- Mg2AlSbO6 in R3, #146: r2SCAN mean Bader basin volume (Mg) 4.6 Å³, mean Bader basin volume (Al) 3.3 Å³, mean Bader basin volume (Sb) 8.9 Å³, mean Bader basin volume (O) 13.1 Å³